{"formula": "enargite-type Cu3S4Sb", "case": "point defect Al_Cu (site 2 of 2), sublattice concentration 1/12", "xc": "r2SCAN meta-GGA", "density of electronic states g(E) within roughly 0.4 eV on either side of the Fermi level [states/eV per atom]": 0.335}